According to DD-PBE0 on HSE06 geometries, a Zr atom occupying a Hf lattice site paired with a Zr atom occupying a Hf lattice site in baddeleyite-type hafnium oxide (charge -1, spin 1/2, about C1 symmetry, nucleus: Hf with 7 O at 2.04 to 2.26 Å, 3.56 Å from the atom with the most spin) has a spin-up minus spin-down electron count in the atom's Voronoi cell of 0.010 electrons.
According to DD-PBE0 on HSE06 geometries, interstitial Cl paired with Se on a lattice site in silicon (Si) (charge 0, spin 1/2, about Cs symmetry, nucleus: Si with 4 Si at 2.36 to 2.37 Å, 5.84 Å from the atom with the most spin, mean of 2 alike) (remark: probably depends on the cell's size; sensitive to the k-mesh) has a spin-up minus spin-down electron count in the atom's Voronoi cell of 0.005 electrons.
At the HSE06 level, an Y atom occupying a Zr lattice site paired with a C atom occupying an O lattice site in m-zirconia (charge +2, spin 1/2, on the O site with 3 Zr at a mean 2.09 Å, about C1 symmetry, nucleus: Zr with 6 O at 2.04 to 2.32 Å and 1 C at 2.54 Å, 2.54 Å from the atom with the most spin) shows a spin-up minus spin-down electron count in the atom's Voronoi cell of 0.060 electrons, a s-orbital spin population in the atom's PAW sphere of 0.010 electrons, a p contribution to the site's PAW-sphere spin magnetisation of 0.004 electrons, a d contribution to the site's PAW-sphere spin magnetisation of 0.035 electrons and a f component of the site's PAW-sphere spin magnetisation of 0.001 electrons.
According to HSE06, a vacancy on the O sublattice paired with an Al atom occupying a Si lattice site in hafnon (hafnium silicate) (charge 0, spin 1/2, about Cs symmetry, nucleus: Si with 4 O at 1.63 to 1.65 Å, 5.46 Å from the atom with the most spin) has a spin-up minus spin-down electron count in the atom's Voronoi cell of 0.004 electrons, a s-orbital spin population in the atom's PAW sphere of 0.002 electrons, a p contribution to the site's PAW-sphere spin magnetisation of 0.001 electrons and a d contribution to the site's PAW-sphere spin magnetisation of 0.001 electrons.
According to r²SCAN on HSE06 geometries, a La atom occupying a Zr lattice site paired with a F atom occupying an O lattice site in HZO (HfZrO₄) in Pc, monoclinic (polar orthorhombic phase, Hf and Zr in alternate (001) planes, charge -1, spin 1/2, on the O site with 1 Hf and 2 Zr at a mean 2.11 Å, about C1 symmetry, nucleus: Hf with 7 O at 2.06 to 2.23 Å, 3.38 Å from the atom with the most spin) (remark: this charge is never the stable one) has a spin-up minus spin-down electron count in the atom's Voronoi cell of 0.024 electrons.
At the r²SCAN on HSE06 geometries level, Ge on La's site next to a vacancy of La in hexagonal La2O3 in P-3m1 (charge -1, spin 1/2, about C1 symmetry, nucleus: La with 7 O at 2.34 to 2.71 Å, 2.71 Å from the atom with the most spin) (remark: this charge is never the stable one) shows a spin-up minus spin-down electron count in the atom's Voronoi cell of -0.006 electrons.
At the HSE06 level, a Mo atom occupying an Al lattice site in aluminum nitride (AlN) (charge +2, spin 1/2, about Cs symmetry, nucleus: Mo with 4 N at 1.88 to 1.95 Å, part of the defect and with the most spin) shows a spin-up minus spin-down electron count in the atom's Voronoi cell of 0.762 electrons, a s-orbital spin population in the atom's PAW sphere of 0.004 electrons, a p contribution to the site's PAW-sphere spin magnetisation of -0.003 electrons and a d contribution to the site's PAW-sphere spin magnetisation of 0.700 electrons.
At the HSE06 level, interstitial Zn in diamond-cubic Ge in Fd-3m (at the measured lattice, charge +1, spin 1/2, about Td symmetry, nucleus: Ge with 4 Ge at 2.44 to 2.45 Å, 4.71 Å from the atom with the most spin, mean of 12 alike) (remark: probably depends on the cell's size) shows a spin-up minus spin-down electron count in the atom's Voronoi cell of 0.008 electrons, a s-orbital spin population in the atom's PAW sphere of 0.001 electrons and a p contribution to the site's PAW-sphere spin magnetisation of 0.004 electrons.